First-principles data

We ran r²SCAN on Ni2TiO4 in P4122 and found that its maximum atomic magnetic moment μ_max is 1.58 Bohr magnetons, its saturation magnetic polarisation J_s is 0.00 T and its energy gain of the FM state over the most stable alternative spin configuration is -20 meV per magnetic atom.
When VTi₁₅S₃₂ in C2/m, monoclinic is calculated with r2SCANh, the crystal density is 3.16 g cm⁻³ and the formation energy with respect to competing phases is 28 meV per atom.
We ran HSE06 on TiCa₂O₄ in P4₁22, tetragonal and found that its mean atomic volume is 13.5 Å³/atom.
We ran HSE06 on Zn(C₂H₇ON₄)(PO₄) in P2₁/c, monoclinic and found that its theoretical minimum direct energy gap is 6.19 eV.
When AgCuCdSiS4 in Pc is calculated with r²SCAN, the E_form is -0.60 eV/atom.
When a N substitutional on O (NO) in C₅H₈O₄ in P2₁/c, monoclinic is calculated with the study of a defect (r2SCAN+rVV10, along one configuration coordinate), the Huang-Rhys factor of the defect is 5.6 and the width of the acceptor-related luminescence band at room temperature is 0.607 eV.
We ran HSE06 on Cs₂PdI₆O₁₈ in R-3, rhombohedral and found that its theoretical minimum direct energy gap is 3.25 eV.
When Zn₄Te₃Se in P-43m, cubic (start: r²SCAN) is calculated with G₀W₀@r2SCAN, the lowest direct r2SCAN+G0W0 bandgap is 2.38 eV and the E_g,dir − E_g (G0W0 on r2SCAN) is 0.00 eV.